crystal	space group	system	theory	distance from the Co atom to its nearest neighbour, N (charge -1) [Å]	displacement of the Co atom from the lattice site (charge -1) [Å]	distance from the Co atom to its nearest neighbour, N (charge -2) [Å]	displacement of the Co atom from the lattice site (charge -2) [Å]
Al7BN8	Cm, #8	B-site Co (Co_B), chemically ordered alloy	DD-RSH-CAM	2.06	0.08	2.06	0.08